First-principles data

1. clean (100)-oriented TiN surface, surface Ti atom (bonded to H and 5 N; 0.1 Å above the adsorbate-free surface's top heavy atom; one of 2 alike) beside the adsorbed product of the step B2H6 → H* + B2H5* (B2H6 dissociates at its B-H bond), at a coverage of 0.86/nm²: r2SCAN on r2SCAN+rVV10 geometries (remark: the product may have lower forms) ground-state QTAIM charge of Ti 1.89 e, Bader atomic charge q(Ti) in the core-hole final state, hole charge counted 1.50 e, CLS_max − CLS_min for Ti 2p3/2 over like atoms (initial state) 0.10 eV
2. clean anatase-TiO2(101) slab, surface Ti atom (bonded to 5 O, and to S of the adsorbate; 0.8 Å below the adsorbate-free surface's top heavy atom) beside intact adsorbed thiophene, at a coverage of 0.86/nm²: r2SCAN on r2SCAN+rVV10 geometries (remark: less sure, as electrons probably drifted into a level that the hole pulls down) Bader atomic charge q(Ti) in the core-hole final state, hole charge counted 2.04 e